scalar-relativistic r2SCAN gives a free pair of neutral niobium and thallium atoms (lowest electronic state found, relative to the separated-atom limit) (remark: not checked against measurements; lacks spin-orbit coupling, which matters here) an energy relative to the separated atoms at R = 1.1 Å of 182.1 eV, an energy relative to the separated atoms at R = 1.2 Å of 120.5 eV, an energy relative to the separated atoms at R = 1.3 Å of 81.01 eV, an energy relative to the separated atoms at R = 1.4 Å of 54.64 eV, an energy relative to the separated atoms at R = 1.5 Å of 36.86 eV and an energy relative to the separated atoms at R = 1.6 Å of 24.77 eV.
scalar-relativistic MP2 gives a free pair of neutral sodium and manganese atoms (lowest electronic state found, relative to the separated-atom limit) (remark: not checked against measurements) an energy relative to the separated atoms at R = 0.45 Å of 776.4 eV, an energy relative to the separated atoms at R = 0.5 Å of 561.8 eV, an energy relative to the separated atoms at R = 0.6 Å of 318.5 eV, an energy relative to the separated atoms at R = 0.7 Å of 197.7 eV, an energy relative to the separated atoms at R = 0.8 Å of 129.5 eV and an energy relative to the separated atoms at R = 0.9 Å of 85.40 eV.
scalar-relativistic Hartree-Fock gives a free pair of neutral lithium and osmium atoms (lowest electronic state found, relative to the separated-atom limit) (remark: not checked against measurements; lacks spin-orbit coupling, which matters here) an energy relative to the separated atoms at R = 0.7 Å of 125.1 eV, an energy relative to the separated atoms at R = 0.8 Å of 76.60 eV, an energy relative to the separated atoms at R = 0.9 Å of 47.67 eV, an energy relative to the separated atoms at R = 1 Å of 30.25 eV, an energy relative to the separated atoms at R = 1.1 Å of 19.83 eV and an energy relative to the separated atoms at R = 1.2 Å of 13.31 eV.
scalar-relativistic PBE0 gives a free pair of neutral yttrium and tin atoms (lowest electronic state found, relative to the separated-atom limit) (remark: not checked against measurements) an energy relative to the separated atoms at R = 0.7 Å of 977.4 eV, an energy relative to the separated atoms at R = 0.8 Å of 585.6 eV, an energy relative to the separated atoms at R = 0.9 Å of 361.7 eV, an energy relative to the separated atoms at R = 1 Å of 232.9 eV, an energy relative to the separated atoms at R = 1.1 Å of 155.0 eV and an energy relative to the separated atoms at R = 1.2 Å of 105.1 eV.